Simulation summary

* single Ti adatom on freestanding graphene with a divacancy passivated by 4 H atoms, one per edge atom: RPBE on r2SCAN+rVV10 geometries (remark: not checked against measurements; leaving the opening costs more) out-of-plane migration barrier through the layer from the landing site 0.44 eV
* one Co atom on a free-standing octahedral (1T) TiS2 monolayer missing one S atom from its upper face: RPBE on r2SCAN+rVV10 geometries (remark: not checked against measurements) energy barrier for penetration through the sheet from above, measured from the landing site 1.54 eV, permeation barrier through the sheet from the lower side, relative to the adsorption site where the atom lands 1.96 eV, ΔE‡ for passage through the sheet from the most stable site 2.12 eV